Simulation summary

| Crystal | Space group | Case | Theory | Remark | Result |
|---|---|---|---|---|---|
| GeHf2N4 | No. 11 | - | PET-OMat-S (machine-learned potential) | - | lowest optical phonon frequency at Γ (imaginary shown as negative) -131.2 1/cm |
| SnSi5 | No. 44 | - | BLYP | without LO-TO splitting | maximum zone-center phonon frequency (no LO-TO splitting) 465 1/cm |
| YAg2 | No. 191 | - | r2SCAN meta-GGA | - | N(E) within ~0.2 eV of EF 0.651 states/eV per atom; average vF 5.435 10⁵ m/s |
| LaYCF | No. 160 | - | DFT (PBEsol) | - | lattice parameter along the a axis 3.603 Å; unit cell dimension c 18.37 Å; crystal density 6.242 g cm⁻³; average distance from each atom to its closest neighbor 2.492 Å |
| TiTaNbC3 | P-3m1 | P-3m1 order with 0% unlike pairs | DFT (PBEsol) | - | N(E) within ~0.4 eV of EF 0.333 states/eV per atom |
| ordered Hf0.8Zr0.2Se2 | - | two-dimensional (2D) nanosheet, isotropic in-plane strain of +1.2% | PET-OMAD-S (machine-learned potential) | - | strain energy 2.470 meV atom⁻¹; mean in-plane 2D stress (positive = tensile) 0.813 N/m |
| B2 YAu | Pm-3m | - | PET-OMat-S (machine-learned potential) | - | shear modulus (VRH average) 26.44 GPa; polycrystalline Young's modulus (Hill) 71.58 GPa; elastic modulus C11 111.4 GPa; elastic modulus C12 66.68 GPa; elastic modulus C44 29.57 GPa; isotropic Poisson ratio (VRH) 0.354 |
| Ti4CoNi3Si4 | No. 6 | -2% isotropic strain within the (001) plane | DFT (PBE) | - | cell volume per atom 13 Å^3/atom |